When the recoil ejection of GaF from the surface of rearranged form of bare β-Ga2O3(010), then modified (O replaced by 2 F: 0.7 per nm²) (16.23 eV outward normal kick, whole GaF moiety with shared ligands, anchored by 3 Ga-O and 1 F-Ga bonds, Ga 0.53 Å below the highest atom, 1.37 nm² cell, 0 K, 1 trajectory) is calculated with r2SCAN molecular dynamics, the upward displacement of the GaF after 9.01 fs is 0.520 Å, the upward displacement of the GaF after 19.04 fs is 1.05 Å, the upward displacement of the GaF after 29.08 fs is 1.51 Å, the upward displacement of the GaF after 41.99 fs is 2.03 Å, the upward displacement of the GaF after 55.82 fs is 2.52 Å and the upward displacement of the GaF after 71.67 fs is 3.03 Å.